Calculated properties

Task: estimate the r2SCAN result for CuInO (space group P3̄).
Answer: density 7.66 g/cm³, energy above competing phases 140 meV/atom, cohesive energy 3.95 eV/atom and states at Fermi level 0.23 per eV per atom

Q: What does r2SCAN give for VCuSi (space group P2₁/c)?
A: The density is 6.37 g/cm³, the energy above competing phases is 43 meV/atom, the cohesive energy is 4.75 eV/atom and the states at Fermi level is 0.45 per eV per atom.

Q: What does r2SCAN+rVV10 give for Mg₃Sb₂As₄ (space group C2/m)?
A: The density is 4.46 g/cm³, the energy above competing phases is 159 meV/atom, the cohesive energy is 2.88 eV/atom and the states at Fermi level is 0.07 per eV per atom.

Q: What does r2SCAN give for La₂Be₂GeSi (space group P6₃mc)?
A: The density is 5.31 g/cm³, the energy above competing phases is 5 meV/atom, the cohesive energy is 4.66 eV/atom and the states at Fermi level is 0.39 per eV per atom.

Q: What does r2SCAN give for TaN₂ (space group Immm)?
A: The density is 9.43 g/cm³, the energy above competing phases is 215 meV/atom, the cohesive energy is 6.76 eV/atom and the states at Fermi level is 0.06 per eV per atom.

Task: estimate the r2SCAN+rVV10 result for RbN (space group Immm).
Answer: density 3.36 g/cm³, energy above competing phases 58 meV/atom and cohesive energy 2.94 eV/atom

Task: estimate the r2SCAN+U result for Sr₇Cu₄Tc₆O₂₁ (space group P2/c).
Answer: density 6.15 g/cm³ and energy above competing phases 22 meV/atom

Q: What does r2SCAN give for SrSnSb₂ (space group C2/m) (spin polarisation off)?
A: The density is 5.49 g/cm³, the cohesive energy is 3.14 eV/atom and the states at Fermi level is 0.164 per eV per atom.

Task: estimate the r2SCAN result for VPd₂Cu (space group I4/mmm).
Answer: density 9.87 g/cm³, energy above competing phases -2 meV/atom, cohesive energy 4.43 eV/atom and states at Fermi level 0.51 per eV per atom

Task: estimate the r2SCAN result for Mg₂HfO₄ (space group Imma) (spin polarisation off).
Answer: density 5.90 g/cm³ and cohesive energy 6.28 eV/atom

Q: What does r2SCAN+rVV10 give for ZrO2 (space group P21/m) (no spin)?
A: The density is 5.97 g/cm³ and the cohesive energy is 7.67 eV/atom.
Measurements on ZrO2 (phase not stated) find a density of 5.8 g/cm³ (ceramic, 298 K) and a cohesive energy of 7.573 eV per atom (heats of formation).

Q: What does r2SCAN give for HfTa₂Sn₃ (space group Amm2)?
A: The density is 11.94 g/cm³, the energy above competing phases is 84 meV/atom, the cohesive energy is 5.43 eV/atom and the states at Fermi level is 0.42 per eV per atom.

Task: estimate the r2SCAN result for rock-salt CaO.
Answer: density 3.38 g/cm³, energy above competing phases -965 meV/atom and cohesive energy 5.68 eV/atom
In experiments on it, the density is 3.32 g/cm³ (293 K, approximate) and the cohesive energy is 1062.1 kJ/mol (atomization enthalpy from thermochemical formation enthalpies).

Task: estimate the r2SCAN result for K₄CuSb₃ (space group P1̄).
Answer: density 3.31 g/cm³, energy above competing phases 44 meV/atom and cohesive energy 2.33 eV/atom

Task: estimate the r2SCAN result for Gd2HfO5 (space group Cmcm).
Answer: density 7.42 g/cm³, energy above competing phases 55 meV/atom and cohesive energy 7.30 eV/atom

Task: estimate the r2SCAN result for PdPtZn2 (space group I4/mmm).
Answer: density 12.79 g/cm³, energy above competing phases -9 meV/atom, cohesive energy 3.81 eV/atom and states at Fermi level 0.19 per eV per atom

Task: estimate the r2SCAN result for Ti4Mn (space group I4/m).
Answer: density 5.25 g/cm³, cohesive energy 4.43 eV/atom and states at Fermi level 1.068 per eV per atom

Q: What does r2SCAN give for TiAlB₄ (space group Immm)?
A: The density is 3.85 g/cm³, the cohesive energy is 6.04 eV/atom and the states at Fermi level is 0.20 per eV per atom.

Q: What does r2SCAN+rVV10 give for AgAsSe (space group Pnma)?
A: The density is 5.77 g/cm³, the energy above competing phases is 48 meV/atom, the cohesive energy is 3.04 eV/atom and the states at Fermi level is 0.08 per eV per atom.

Q: What does r2SCAN give for LaMoGa (space group Pmmn)?
A: The density is 7.03 g/cm³, the energy above competing phases is 28 meV/atom, the cohesive energy is 4.57 eV/atom and the states at Fermi level is 0.57 per eV per atom.

Task: estimate the r2SCAN result for V2C (space group P-3m1).
Answer: density 5.86 g/cm³, energy above competing phases 12 meV/atom, cohesive energy 6.21 eV/atom and states at Fermi level 0.35 per eV per atom
In the lab, it shows a density of 5.75 g/cm³ (Mo2C type, x-ray).

Task: estimate the r2SCAN result for ScMo₂N₃ (space group P1̄).
Answer: density 7.39 g/cm³, energy above competing phases 27 meV/atom and cohesive energy 6.01 eV/atom

Q: What does r2SCAN+U give for MnFe₆In₃GaTiO₁₈ (space group Pc)?
A: The density is 5.58 g/cm³ and the energy above competing phases is 56 meV/atom.

Q: What does r2SCAN give for BaCuN (space group C2/c) (spin polarisation off)?
A: The density is 5.76 g/cm³, the cohesive energy is 4.06 eV/atom and the states at Fermi level is 0.024 per eV per atom.

Q: What does r2SCAN give for MnCr₂VTe₆ (space group R3̄)?
A: The density is 6.23 g/cm³, the energy above competing phases is 26 meV/atom, the cohesive energy is 3.34 eV/atom and the states at Fermi level is 0.38 per eV per atom.

Q: What does r2SCAN give for rock-salt TaC?
A: The density is 14.43 g/cm³, the energy above competing phases is -30 meV/atom, the cohesive energy is 8.47 eV/atom and the states at Fermi level is 0.30 per eV per atom.
Experiment gives it a density of 14.5 g/cm³ (NaCl type, X-ray density) and a cohesive energy of 8.49 eV per atom (NaCl type).

Q: What does r2SCAN give for AgHg₃Si₂OF₁₃ (space group R3m)?
A: The density is 6.93 g/cm³ and the cohesive energy is 3.66 eV/atom.

Task: estimate the r2SCAN result for Sc3Pt3Si2 (space group Cmcm).
Answer: density 9.24 g/cm³, energy above competing phases 78 meV/atom, cohesive energy 6.01 eV/atom and states at Fermi level 0.54 per eV per atom

Q: What does r2SCAN give for Re₄MnSi₂ (space group C2/c) (spin polarisation off)?
A: The density is 15.46 g/cm³, the cohesive energy is 6.17 eV/atom and the states at Fermi level is 0.706 per eV per atom.

Q: What does r2SCAN give for BaMgPb (space group P4/nmm)?
A: The density is 5.97 g/cm³, the energy above competing phases is -87 meV/atom, the cohesive energy is 2.83 eV/atom and the states at Fermi level is 0.08 per eV per atom.

Task: estimate the r2SCAN result for Ga₃ZrO₆ (space group P2₁/c).
Answer: density 5.76 g/cm³, energy above competing phases 35 meV/atom and cohesive energy 5.61 eV/atom

Q: What does r2SCAN+rVV10 give for CaMnHf₂Se₆ (space group C2/m)?
A: The density is 5.98 g/cm³, the energy above competing phases is 37 meV/atom and the cohesive energy is 5.07 eV/atom.